Computed values

## Ca2CrO4 [I4/mmm], (110)-layered antiferromagnetic order
PBEsol results
cell volume per atom: 11.4 Å^3/atom

## BaSrRhGe [R3m], -3% biaxial (0001) strain at constant perpendicular cell length
SG4 results
average DOS within approximately ±0.2 eV of the Fermi level: 1.042 states/eV per atom
E_strain: 19.26 meV/atom
half-trace of the in-plane stress tensor (compression negative): -3.191 GPa

## VNiSi [P6_3/mmc]
SevenNet-l3i5 (machine-learned potential) results
lowest ω_opt(Γ) (< 0 if imaginary): 151.1 cm⁻¹

## Mn3IrRhSe8 [Cm], at 4 GPa
HSE06 results
remark: not the ground state
computed energy band gap: 0.00 eV